Formula	Symmetry	Method	Remark	m$_e$* [m_e]
CaBa$_2$GeTe$_4$	P2/m, No. 10	PBEsol	doubtful	0.40
GaIn$_3$LuN$_5$	R3m, No. 160	PBEsol	doubtful: the gap is so narrow that the bands may be inverted	0.07
ZnBeMgSe$_3$	P3m1, No. 156	SCAN	-	0.18
Al$_2$RuZr	F$\bar{4}$3m, No. 216	PBEsol	doubtful	0.29
CaBa$_3$SbTe$_2$Cl	Immm, No. 71	AM05	-	0.32
AlVO$_4$ (aluminum orthovanadate)	F$\bar{4}$3m, No. 216	r2SCAN	-	3.40
Ca$_2$GeO$_4$ (dicalcium germanate)	Fddd, No. 70	r2SCAN	-	0.43
Zn$_2$MgSe$_3$	Imm2, No. 44	AM05	-	0.13